| formula | symmetry | case | functional | remark | substitution energy [eV] |
|---|---|---|---|---|---|
| tetragonal YbOBr | P4/nmm | I dopant on a Br site, substituted fraction x = 1/8 | HSE06+D3(BJ) | doubtful: it includes the strain energy of another functional's geometry | 0.5 |